Simulation summary

Formula & Symmetry & Case & Method & WF [eV] \\
\hline
Rh₃RuHf₄ & I4/mmm & (100) surface plane, film thickness 4.5 Å & LDA & 3.8 \\